Computed values

Calculations on Mo substituting for Si at the (110) twin boundary in MnP-type NiSi (substituting on the most compressed Si site, one solute atom per 0.68 nm²) with DFT (r2SCAN) (remark: not checked against measurements) yield an impurity segregation energy with respect to a substitutional lattice site in bulk NiSi (negative if bound) of -1.30 eV.